Compound & Case & Method & Remark & Result \\
\hline
F-43m ZnSe with [Ga_Zn] = 1.4×10²¹ cm⁻³ (6.25% of Zn sites) & neutral dopants in a periodic supercell, undoped r2SCAN lattice parameters, without SOC & LAK on r²SCAN geometries & not checked against measurements; its carriers are neither clearly free nor bound & computed band center of the majority-spin Ga s states within the gap relative to E_VBM 2.27 eV; computed bottom of the Ga s in-gap level in the majority-spin channel, referenced to the valence band maximum 1.97 eV; computed E_top of the majority-spin Ga s gap level − E_VBM 2.34 eV; electron filling of the spin-majority Ga s-derived gap level 98 %; Ga projection of the majority-spin Ga s-like in-gap band 36 % \\
gaseous tBu-dad & name: 1,4-di-tert-butyl-1,4-diazabutadiene & binary-encounter-Bethe (BEB) theory on G0W0 levels//ωB97X-D3(BJ) & not checked against measurements & position of the maximum in the electron ionisation cross-section 74 eV \\